Calculations on TiWSe2 (space group P-3m1, No. 164) with PET-OMat-S (machine-learned potential) (remark: without LO-TO splitting) yield a highest-frequency Γ mode without LO–TO splitting of 237 cm-1. Calculations on ZrVSi2 (space group Pmmm, No. 47) with PET-OMAD-S (machine-learned potential) yield a Voigt–Reuss–Hill shear modulus of 58.70 GPa, an isotropic Young's modulus in the Voigt–Reuss–Hill (VRH) scheme of 154.6 GPa, a νH of 0.317, a longitudinal wave velocity of the polycrystalline aggregate of 6.326 km/s, a polycrystalline shear wave velocity of 3.274 km/s and a Debye temperature ΘD from the average sound velocity of 442.1 K. With optB86b-vdW, we obtain for Pt3Cd4 (space group C2/m) (remark: doubtful: it includes the strain energy of another functional's geometry) a heat of formation of -0.16 eV per atom. With LDA, we obtain for Ta2NbN3 (space group R32, No. 155) (remark: doubtful: differences from other cells or methods may come from unequal k-meshes, smearings or other settings) a lowest Γ-point phonon frequency excluding acoustic modes (imaginary reported as negative) of 224.3 cm-1.